DFT results

Within DFT-LDA, the (001) surface of MoCr2Si6 [C222] (19.3 Å film) (remark: doubtful: it includes the strain energy of another functional's geometry) is found to have a surface energy of 2.28 J/m².
Within DFT (PBEsol), tetragonal LaRu2P2 [#139] is found to have a density of states within about 0.2 eV of the Fermi level of 0.490 states/eV per atom.
Ba2N [R-3m] was studied in DFT (PBEsol) (remark: doubtful), where its formation energy equals -0.53 eV per atom.
The (100) surface of β-Ga2O3 [C2/m] (11.9 Å film) was studied in SevenNet-l3i5 (machine-learned potential), where its surface energy equals 0.44 J/m².
Within PBE0@PBE, the (110) surface of zinc-blende SiGe [F-43m] (7.9 Å film, hydrogen-capped) is found to have an ionization energy of 5.33 eV.
tetragonal Na3AsSe4 [#114] was studied in DFT (PBEsol), where its volume equals 24.2 Å³ per atom.
Within DFT (r2SCAN), Va(In)⁰ in trigonal ordered In0.25Al0.75N [#156] (32-atom cell) (remark: doubtful) is found to have a net spin moment of the cell of 3 μB.
Within DFT-LDA, orthorhombic ordered Zr0.25Ti0.75Si2 [#21] is found to have a density of states within about 0.4 eV of the Fermi level of 0.357 states/eV per atom.
Within DFT (PBEsol), the (110) surface of CuBS2 [I-42d] (5.3 Å film) is found to have a surface energy of 0.44 J/m².
A (010) film of FeSb2 (about 13 Å thick, with Sn for the outermost Sb) was studied in DFT (PBE), where its mean distance to the nearest neighbour equals 2.548 Å, its height between the outermost atoms equals 11.25 Å and its distance from a replaced site to the nearest atom of the rest of the film equals 2.542 Å.
Within DFT (PBEsol), O substituting for N (next to 3 Hf, 2 Ti and 1 Zr) in Hf2ZrTiN4 [P2/m] (6.25% O) is found to have a density of states within about 0.4 eV of the Fermi level of 0.359 states/eV per atom.
Al(Si) in cubic Si4Ge3C [#215] (25% Al) was studied in DFT-LDA, where its density of states within about 0.4 eV of the Fermi level equals 0.263 states/eV per atom.
Ba4Ta2O9 [P63/m] was studied in DFT (r2SCAN), where its formation energy equals -3.23 eV per atom.
VWN2 [P-6m2] was studied in PET-MAD-S 1.6 (machine-learned potential), where its elastic constant C44 equals 158.7 GPa, its Poisson's ratio (Hill average) equals 0.255, its longitudinal speed of sound in a polycrystal equals 6.851 km/s, its transverse speed of sound in a polycrystal equals 3.930 km/s and its elastic Debye temperature equals 615.8 K.
An atomically thin sheet of tetragonal CuSnO2 [#99] (2 layers) was studied in PBE+D3(BJ) (remark: doubtful: the k-mesh, or the interpolation on it, may be too coarse), where its work function equals 5.09 eV.
Within PET-OMAD-S (machine-learned potential), Al(Si) (site 1 of 3) in trigonal TiSi3C4 [#156] (1 in 12) is found to have a substitution energy of 1.54 eV.